Simulation summary

With DFT (LDA), we obtain for a vertically stacked bilayer of ZrSSe over PtSe$_{2}$ (ZrSSe ordered S-Zr-Se from below) at the midway point between AbC AbC and AbC BcA stacking (sites labeled bottom to top, uppercase for anions and lowercase for cations, strained to the same lattice parameter) (remark: not checked against measurements) an energy relative to AbC AbC stacking of 38.41 meV per unit cell, an interlayer spacing between the facing atomic planes of 2.923 Å and an electrostatic potential step (vacuum above minus below) of -151.6 mV.